Calculated properties

Task: estimate the r²SCAN+rVV10 result for vacancy-compensated Al-doped Hf0.5Zr0.5O2 in the antipolar Pbca structure, 12.5% Al on cation sites, 3.12% V_O on O sites (clamped to the polar phase's (111) plane at -2% biaxial strain, in its own lowest orientation, one quasi-random Hf14Zr14Al4O62 cell).
Answer: effective coordination number around Al 5.2, average length of bonds to Al 1.914 Å, effective coordination number around Hf 6.4, average length of bonds to Hf 2.105 Å, effective coordination number around Zr 6.7 and average length of bonds to Zr 2.131 Å

Q: What does r²SCAN+rVV10 give for yttrium-doped Al0.67Sc0.33N, hexagonal BN-like polymorph with planarity enforced, 16.7% cation-site doping (clamped to the wurtzite phase's (0001) plane at 0% biaxial strain, one quasi-random Al24Sc16Y8N48 cell)?
A: The effective coordination number around Al is 3.5, the average length of bonds to Al is 1.887 Å, the effective coordination number around Sc is 4.4, the average length of bonds to Sc is 2.086 Å, the effective coordination number around Y is 4.6 and the average length of bonds to Y is 2.212 Å.

Task: estimate the r²SCAN+rVV10 result for h-BN-like bulk AlN (layers kept flat) with 6.25% of the cations replaced by Ca and 2.08% of the N atoms removed for charge compensation (stress-free, one quasi-random Al45Ca3N47 cell).
Answer: effective coordination number around Al 4.5, average length of bonds to Al 1.947 Å, effective coordination number around Ca 4.6, average length of bonds to Ca 2.219 Å, effective coordination number around N 4.5 and average length of bonds to N 1.953 Å

Q: What does r²SCAN+rVV10 give for NaCl-type Al0.67Sc0.33N with 2.08% Zn and 2.08% Hf substitution on the cation sublattice (stress-free, one quasi-random Al30Sc16HfZnN48 cell)?
A: The effective coordination number around Al is 5.8, the average length of bonds to Al is 2.074 Å, the effective coordination number around Sc is 5.9, the average length of bonds to Sc is 2.165 Å, the effective coordination number around Zn is 5.8 and the average length of bonds to Zn is 2.171 Å.

Task: estimate the r²SCAN+rVV10 result for Ca-Sn co-doped h-BN-like AlN (8.33% Ca, 8.33% Sn of cation sites), constrained to be planar (stress-free, one quasi-random Al40Ca4Sn4N48 cell).
Answer: effective coordination number around Al 4.4, average length of bonds to Al 1.958 Å, effective coordination number around Ca 4.9, average length of bonds to Ca 2.223 Å, effective coordination number around Sn 4.8 and average length of bonds to Sn 2.086 Å

Task: estimate the r²SCAN+rVV10 result for co-substituted orthorhombic Hf0.5Zr0.5O2 (space group Pbcn, No. 60) with 6.25% Al occupancy of the cation sites and 3.12% Cl occupancy of the anion sites (stress-free, one quasi-random Hf15Zr15Al2O62Cl2 cell).
Answer: effective coordination number around Al 5.1, average length of bonds to Al 1.909 Å, effective coordination number around Hf 5.7, average length of bonds to Hf 2.082 Å, effective coordination number around Zr 5.6 and average length of bonds to Zr 2.096 Å

Q: What does r²SCAN+rVV10 give for Zn-Ti co-doped h-BN-like AlN (8.33% Zn, 8.33% Ti of cation sites), constrained to be planar (clamped to the wurtzite phase's (0001) plane at -1% biaxial strain, one quasi-random Al40Zn4Ti4N48 cell)?
A: The effective coordination number around Al is 3.4, the average length of bonds to Al is 1.805 Å, the effective coordination number around Zn is 3.2, the average length of bonds to Zn is 1.890 Å, the effective coordination number around Ti is 3.8 and the average length of bonds to Ti is 1.873 Å.

Q: What does r²SCAN+rVV10 give for zinc blende AlN with Be on 8.33% of the cation sites and Sn on 8.33% of the cation sites (stress-free, one quasi-random Al40Be4Sn4N48 cell)?
A: The effective coordination number around Al is 4.0, the average length of bonds to Al is 1.891 Å, the effective coordination number around Sn is 4.0, the average length of bonds to Sn is 2.040 Å, the effective coordination number around Be is 3.9 and the average length of bonds to Be is 1.829 Å.